Q: What does r2SCAN+rVV10 give for a neutral Zn-on-Ni antisite in β1-NiZn in P4/mmm (32-atom cell, Zn-rich) (remark: doubtful: it includes the strain energy of another functional's geometry)?
A: The formation energy is 0.1 eV.

Q: What does DFT-PBEsol give for a neutral Ge-on-W antisite (next to 10 Si) in W4GeSi7 in Amm2 (24-atom cell, from the pure elements) (remark: doubtful: it includes the strain energy of another functional's geometry)?
A: The formation energy is 5.3 eV.

Task: estimate the DFT-PBE result for a neutral Se vacancy (site 2 of 5) in Se₅Te in P1 (Te-rich environment, 30 atoms per supercell) (remark: doubtful: it includes the strain energy of another functional's geometry).
Answer: formation energy 0.6 eV

Task: estimate the DFT-PBEsol result for a neutral Pt vacancy (5-fold site) in yttrium platinum silicide (YPt₂Si₂) in P4/nmm (30-atom cell, chemical potentials of the pure elements) (remark: doubtful).
Answer: formation energy 3.1 eV

Task: estimate the DFT-r2SCAN result for a neutral N vacancy (site 1 of 2) in Ti5CN4 in C2/m (30-atom cell, from the pure elements).
Answer: formation energy 3.1 eV

Task: estimate the PET-OMat-S (machine-learned potential) result for neutral P on the Ti site in titanium silver zinc phosphide (TiAgZn₃P₄) in P4̄3m (36-atom cell, chemical potentials of the pure elements).
Answer: formation energy 1.2 eV

Task: estimate the DFT-PBEsol result for a neutral F interstitial in GeO₄Sn in Cmmm (24-atom cell, chemical potentials of the pure elements) (remark: doubtful: it includes the strain energy of another functional's geometry).
Answer: formation energy 1.2 eV

Q: What does SevenNet-l3i5 (machine-learned potential) give for a neutral Ge-on-Si antisite (next to 3 Ge and 1 Si) in SiGe in Cm (36-atom cell, Ge-rich)?
A: The formation energy is 0.0 eV.

Q: What does DFT-r2SCAN give for a neutral Ta vacancy in Ta-Ru compound TaRu₃ in Pm3̄m (Ta-rich environment, 32 atoms per supercell)?
A: The formation energy is 4.6 eV.

Task: estimate the DFT-PBEsol result for a neutral N vacancy in willemite-II silicon nitride (N-rich environment, 28 atoms per supercell) (remark: doubtful).
Answer: formation energy 5.4 eV

Q: What does PBE+D3(BJ) give for a neutral In-on-Ga antisite (site 2 of 5) in In3Ga5Te3Se5 in P3m1 (48-atom cell, from the pure elements)?
A: The formation energy is 0.1 eV.

Task: estimate the DFT-PBEsol result for a neutral Sn vacancy (site 2 of 6) in Au-Cu-Sn compound AuCuSn₂ in P3m1 (36-atom cell, chemical potentials of the pure elements).
Answer: formation energy 1.4 eV